At the r2SCAN shifted to the HSE06 gap level, KH$_5$P$_2$O$_8$ in P2$_1$/c shows an onset of direct absorption at 1 per μm of 8.60 eV, a calculated onset above band gap of 1.07 eV, an onset of direct absorption at 10 per μm of 9.35 eV, a direct absorption at 589 nm of 0.00 per μm and an efficiency of an ideal solar cell 0.5 μm thick by direct absorption of 0.0 %.

According to r2SCAN+rVV10 shifted to the HSE06 gap, C$_{13}$H$_9$ClF$_5$N in Pc has an onset of direct absorption at 1 per μm of 5.43 eV, a calculated onset above band gap of 0.13 eV, an onset of direct absorption at 10 per μm of 5.49 eV, a direct absorption at 589 nm of 0.00 per μm and an efficiency of an ideal solar cell 0.5 μm thick by direct absorption of 0.0 %.

According to r2SCAN shifted to the HSE06 gap, Ca$_2$SrS$_3$ in Immm has an onset of direct absorption at 1 per μm of 4.07 eV, a calculated onset above band gap of 0.65 eV, an onset of direct absorption at 10 per μm of 4.26 eV, a direct absorption at 589 nm of 0.00 per μm and an efficiency of an ideal solar cell 0.5 μm thick by direct absorption of 0.0 %.

According to r2SCAN+rVV10 shifted to the HSE06 gap, C$_8$H$_{14}$Br$_2$N$_2$O$_2$ in P2$_1$/c has an onset of direct absorption at 1 per μm of 5.68 eV, a calculated onset above band gap of 0.12 eV, an onset of direct absorption at 10 per μm of 5.79 eV, a direct absorption at 589 nm of 0.00 per μm and an efficiency of an ideal solar cell 0.5 μm thick by direct absorption of 0.0 %.

According to r2SCAN+U shifted to the HSE06 gap, BaCuFeF7 in Cc has an onset of direct absorption at 1 per μm of 3.91 eV, a calculated onset above band gap of 0.00 eV, an onset of direct absorption at 10 per μm of 5.50 eV, a direct absorption at 589 nm of 0.00 per μm and an efficiency of an ideal solar cell 0.5 μm thick by direct absorption of 0.1 %.

According to r2SCAN+rVV10 shifted to the HSE06 gap, Ag$_2$Cs$_3$Br$_2$Cl$_3$ in I4/mmm has an onset of direct absorption at 1 per μm of 4.13 eV, a calculated onset above band gap of 1.02 eV, an onset of direct absorption at 10 per μm of 5.22 eV, a direct absorption at 589 nm of 0.00 per μm and an efficiency of an ideal solar cell 0.5 μm thick by direct absorption of 0.0 %.

At the r2SCAN+U shifted to the HSE06 gap level, V$_3$P$_2$O$_8$ in P2$_1$/c shows an onset of direct absorption at 1 per μm of 3.58 eV, a calculated onset above band gap of 0.29 eV, an onset of direct absorption at 10 per μm of 5.60 eV, a direct absorption at 589 nm of 0.00 per μm and an efficiency of an ideal solar cell 0.5 μm thick by direct absorption of 1.0 %.

According to r2SCAN+rVV10 shifted to the HSE06 gap, C$_{28}$H$_{36}$N$_2$O$_4$S$_2$ in P$\bar{1}$ has an onset of direct absorption at 1 per μm of 2.98 eV, a calculated onset above band gap of 0.17 eV, an onset of direct absorption at 10 per μm of 2.99 eV, a direct absorption at 589 nm of 0.00 per μm and an efficiency of an ideal solar cell 0.5 μm thick by direct absorption of 4.5 %.

According to r2SCAN shifted to the HSE06 gap, CuK$_2$P$_2$O$_7$ in P$\bar{4}$2$_1$m has an onset of direct absorption at 1 per μm of 3.96 eV, a calculated onset above band gap of 0.01 eV, an onset of direct absorption at 10 per μm of 3.97 eV, a direct absorption at 589 nm of 0.00 per μm and an efficiency of an ideal solar cell 0.5 μm thick by direct absorption of 0.0 %.

At the r2SCAN shifted to the HSE06 gap level, TiPbO$_3$ in C2/c shows an onset of direct absorption at 1 per μm of 4.02 eV, a calculated onset above band gap of 0.17 eV, an onset of direct absorption at 10 per μm of 4.24 eV, a direct absorption at 589 nm of 0.00 per μm and an efficiency of an ideal solar cell 0.5 μm thick by direct absorption of 0.0 %.

At the r2SCAN shifted to the HSE06 gap level, BaO$_6$H$_4$ in P1 shows an onset of direct absorption at 1 per μm of 5.40 eV, a calculated onset above band gap of 0.24 eV, an onset of direct absorption at 10 per μm of 7.74 eV, a direct absorption at 589 nm of 0.00 per μm and an efficiency of an ideal solar cell 0.5 μm thick by direct absorption of 0.0 %.

According to r2SCAN+rVV10 shifted to the HSE06 gap, C$_7$H$_{10}$BrNO$_4$S in P$\bar{1}$ has an onset of direct absorption at 1 per μm of 5.21 eV, a calculated onset above band gap of 0.24 eV, an onset of direct absorption at 10 per μm of 5.25 eV, a direct absorption at 589 nm of 0.00 per μm and an efficiency of an ideal solar cell 0.5 μm thick by direct absorption of 0.0 %.

According to r2SCAN+U shifted to the HSE06 gap, SnMnMg$_{30}$O$_{32}$ in P4/mmm has an onset of direct absorption at 1 per μm of 3.00 eV, a calculated onset above band gap of 0.33 eV, an onset of direct absorption at 10 per μm of 3.46 eV, a direct absorption at 589 nm of 0.00 per μm and an efficiency of an ideal solar cell 0.5 μm thick by direct absorption of 4.3 %.

At the r2SCAN+rVV10 shifted to the HSE06 gap level, CuNBr in P2$_1$/c shows an onset of direct absorption at 1 per μm of 3.55 eV, a calculated onset above band gap of 0.03 eV, an onset of direct absorption at 10 per μm of 4.36 eV, a direct absorption at 589 nm of 0.00 per μm and an efficiency of an ideal solar cell 0.5 μm thick by direct absorption of 0.9 %.

At the r2SCAN+rVV10 shifted to the HSE06 gap level, CdMg$_2$Cs$_3$Cl$_9$ in P$\bar{3}$m1 shows an onset of direct absorption at 1 per μm of 4.92 eV, a calculated onset above band gap of 0.29 eV, an onset of direct absorption at 10 per μm of 7.36 eV, a direct absorption at 589 nm of 0.00 per μm and an efficiency of an ideal solar cell 0.5 μm thick by direct absorption of 0.0 %.

According to r2SCAN shifted to the HSE06 gap, Ca$_2$GeS$_4$ in Ama2 has an onset of direct absorption at 1 per μm of 4.25 eV, a calculated onset above band gap of 0.64 eV, an onset of direct absorption at 10 per μm of 4.45 eV, a direct absorption at 589 nm of 0.00 per μm and an efficiency of an ideal solar cell 0.5 μm thick by direct absorption of 0.0 %.

According to r2SCAN+rVV10 shifted to the HSE06 gap, C$_{11}$H$_{16}$ClN$_5$O$_2$ in Cc has an onset of direct absorption at 1 per μm of 4.88 eV, a calculated onset above band gap of 0.07 eV, an onset of direct absorption at 10 per μm of 5.01 eV, a direct absorption at 589 nm of 0.00 per μm and an efficiency of an ideal solar cell 0.5 μm thick by direct absorption of 0.0 %.

At the r2SCAN+U shifted to the HSE06 gap level, MoBaF$_5$ in C2/c shows an onset of direct absorption at 1 per μm of 4.94 eV, a calculated onset above band gap of 1.16 eV, an onset of direct absorption at 10 per μm of 7.95 eV, a direct absorption at 589 nm of 0.00 per μm and an efficiency of an ideal solar cell 0.5 μm thick by direct absorption of 0.0 %.

At the r2SCAN shifted to the HSE06 gap level, Np$_2$Rb$_2$O$_7$ in Imma shows an onset of direct absorption at 1 per μm of 4.28 eV, a calculated onset above band gap of 0.80 eV, an onset of direct absorption at 10 per μm of 4.50 eV, a direct absorption at 589 nm of 0.00 per μm and an efficiency of an ideal solar cell 0.5 μm thick by direct absorption of 0.1 %.

According to r2SCAN shifted to the HSE06 gap, Mg$_3$CaGeN$_4$ in I4$_1$/a has an onset of direct absorption at 1 per μm of 3.51 eV, a calculated onset above band gap of 0.11 eV, an onset of direct absorption at 10 per μm of 4.34 eV, a direct absorption at 589 nm of 0.00 per μm and an efficiency of an ideal solar cell 0.5 μm thick by direct absorption of 1.1 %.

At the r2SCAN+U+rVV10 shifted to the HSE06 gap level, MnPb$_2$BaCl$_8$ in P2/m shows an onset of direct absorption at 1 per μm of 4.65 eV, a calculated onset above band gap of 0.40 eV, an onset of direct absorption at 10 per μm of 5.05 eV, a direct absorption at 589 nm of 0.00 per μm and an efficiency of an ideal solar cell 0.5 μm thick by direct absorption of 0.0 %.

At the r2SCAN shifted to the HSE06 gap level, Eu$_4$Na$_5$Si$_4$O$_{16}$F in I$\bar{4}$ shows an onset of direct absorption at 1 per μm of 3.52 eV, a calculated onset above band gap of 0.01 eV, an onset of direct absorption at 10 per μm of 3.59 eV, a direct absorption at 589 nm of 0.00 per μm and an efficiency of an ideal solar cell 0.5 μm thick by direct absorption of 1.2 %.

According to r2SCAN+rVV10 shifted to the HSE06 gap, SnMg$_2$Rb$_3$Br$_9$ in P$\bar{3}$m1 has an onset of direct absorption at 1 per μm of 3.71 eV, a calculated onset above band gap of 0.61 eV, an onset of direct absorption at 10 per μm of 3.74 eV, a direct absorption at 589 nm of 0.00 per μm and an efficiency of an ideal solar cell 0.5 μm thick by direct absorption of 0.4 %.

At the r2SCAN+rVV10 shifted to the HSE06 gap level, C$_{16}$H$_{15}$N$_5$O in P$\bar{1}$ shows an onset of direct absorption at 1 per μm of 3.72 eV, a calculated onset above band gap of 0.10 eV, an onset of direct absorption at 10 per μm of 4.68 eV, a direct absorption at 589 nm of 0.00 per μm and an efficiency of an ideal solar cell 0.5 μm thick by direct absorption of 0.4 %.